Simulation summary

r2SCAN meta-GGA predicts that the (101) AlGaMgSe4 surface (I-4) (remark: may be polar) has a surface formation energy of 0.50 J m-2.

r2SCAN meta-GGA gives the (001) ZnRhSc surface (Cmcm) a surface formation energy of 1.54 J m-2.

r2SCAN+rVV10 predicts that the (110) BiLi2Na surface (Fm-3m) has a surface formation energy of 0.57 J m-2.

r2SCAN meta-GGA predicts that the (0001) Ni8Co surface (P-3m1) has a surface formation energy of 2.04 J m-2.

r2SCAN meta-GGA predicts that the (31-2) surface of Th5PSe4 (C2/m) has a surface formation energy of 0.73 J m-2.

r2SCAN meta-GGA predicts that the (100) C16 NiZr2 surface (I4/mcm) (without spin polarization) has a surface formation energy of 1.97 J m-2.

DFT-LDA predicts that the (110) gamma-Nb4N3 surface (I4/mmm) has a surface formation energy of 2.78 J m-2.

r2SCAN meta-GGA predicts that the (001) stannite GaZn2CuSe4 surface (I-42m) has a surface formation energy of 0.57 J m-2.

r2SCAN+U+rVV10 predicts that the (110) surface of FeVSbO6 (P42nm) has a surface formation energy of 1.19 J m-2.

r2SCAN meta-GGA predicts that the (101) CsSb2F7 surface (C2/c) has a surface formation energy of 0.16 J m-2.

r2SCAN+rVV10 gives the (0001) MgGeTeO6 surface (P-31c) a surface formation energy of 1.10 J m-2.

r2SCAN meta-GGA gives the (151) Nb2B3 surface (Cmcm) a surface formation energy of 2.73 J m-2.

r2SCAN meta-GGA predicts that the (103) SnSc2O2 surface (I4/mmm) has a surface formation energy of 0.81 J m-2.

r2SCAN+rVV10 gives the (01-13) Mg3SeS2 surface (P-3m1) a surface formation energy of 0.72 J m-2.

RPBE gives the (110) Ga3BiSe2 surface (I4/mmm) (remark: perhaps lowered by a distortion) a surface formation energy of 0.04 J m-2.

r2SCAN meta-GGA predicts that the (100) surface of Ba3InN (P4/mbm) (remark: perhaps lowered by a distortion) has a surface formation energy of 0.32 J m-2.